Calculated properties

clean bixbyite In$_2$O$_3$(111), reaction InCl3(THF)* + THF(g) → InCl3(THF)2* at a top In atom (originally bonded to 5 O), 1.78 nm² surface cell by RPBE//r2SCAN+rVV10 (remark: not checked against measurements; a state may be metastable) => reaction energy of the ligand's uptake 0.69 eV
bare α-Al2O3(0001), reaction AlCl3(py)* + pyridine(g) → AlCl3(py)2* (py = pyridine) at a top Al atom (originally bonded to 3 O), 1.37 nm² cell by RPBE//r2SCAN+rVV10 (remark: not checked against measurements; a state may be metastable; crowded by its periodic images) => reaction energy of the ligand's uptake 0.54 eV
fluorine-terminated m-HfO$_2$($\bar{1}$11) with a F surface density of 18.3 nm⁻², reaction Hf(SCH3)* + F* + CH3SH(g) → Hf(SCH3)2* + HF(g) at a top Hf atom (originally bonded to 6 F; already out on the surface, 6.3 Å from its lattice site), after surface restructuring, in a cell of 1.31 nm² by rev-vdW-DF2//r2SCAN+rVV10 (remark: not checked against measurements; includes a rearrangement of the surface; the surface has many rebuilt forms, and lower ones may exist; the surface is metastable, as it has a lower form) => reaction energy of the ligand's uptake -0.11 eV
ZnF$_2$ surface with (110) orientation, reaction Zn(CF3COO)* + F* + CF3COOH(g) → Zn(CF3COO)2* + HF(g) at a top Zn atom (originally bonded to 5 F), 1.65 nm² surface cell by rev-vdW-DF2//r2SCAN+rVV10 (remark: not checked against measurements; a state may be metastable) => reaction energy of the ligand's uptake 0.09 eV
β-ZrF$_4$(100) slab with one ZrF$_4$ unit added, reaction Zr* + F* + HI(g) → ZrI* + HF(g) at the added Zr atom (originally bonded to 6 F), 1.54 nm² surface cell by HSE06-D3(BJ)//r2SCAN+rVV10 (remark: not checked against measurements) => reaction energy of the ligand's uptake 0.12 eV
α-AlF$_3$(01$\bar{1}$2) with one extra AlF$_3$ formula unit, reaction Al(CH3COO)* + F* + CH3COOH(g) → Al(CH3COO)2* + HF(g) at the added Al atom (originally bonded to 5 F), 1.92 nm² surface cell by rev-vdW-DF2//r2SCAN+rVV10 (remark: not checked against measurements; a state may be metastable) => reaction energy of the ligand's uptake -0.81 eV
GaN(0001):F (3 F per 4 top Ga), reaction Ga* + F* + SiH4(g) → GaH* + SiH3F(g) at a top Ga atom (originally bonded to 3 N and 3 F), 1.40 nm² surface cell by RPBE//r2SCAN+rVV10 (remark: not checked against measurements; the polar slab has an unscreened field) => reaction energy of the ligand's uptake -0.36 eV